DFT results

HfGeO4 (Cmmm) | DFT (LDA) (remark: without LO-TO splitting) | highest zone-center phonon frequency 821 cm-1
PdCoNi2 (F-43m) | PET-OMat-S (machine-learned potential) (remark: without LO-TO splitting) | highest zone-center phonon frequency 226 cm-1
Zr2N2O (P21/m), biaxial ε∥ = -3%, (001) plane | PET-MAD-S 1.6 (machine-learned potential) (remark: without LO-TO splitting) | highest zone-center phonon frequency 682 cm-1
NaLaTi2O6 (Pmm2) | DFT (LDA) (remark: without LO-TO splitting) | highest zone-center phonon frequency 800 cm-1